Computed values

compound	case	method	Hf-O distance (bond to the leaving group) [Å]	magnitude of the imaginary frequency [cm-1]
third transition state in the aqueous cleavage of the Hf-O bond of HfF3-OSi(OH)3 (a cluster model of a silicate of Hf) by HF2⁻	3 further explicit waters, etchant at 1 mol/L, a path on which the metal first binds the new group; at this point: H transfer	B3LYP-D4/C-PCM	2.244	416